| Formula | Symmetry | System | Method | Result |
|---|---|---|---|---|
| NbFeB (niobium iron boride) | P6̄2m | - | r2SCAN | net magnetization 0.12 Bohr magnetons per atom |
| K₂CuP (potassium copper phosphide) | Cmcm | (110) facet, atoms: as cut | r²SCAN+rVV10 | E_vac − E_VBM (semilocal DFT) 1.60 eV; electron affinity χ from a semilocal functional 0.31 eV |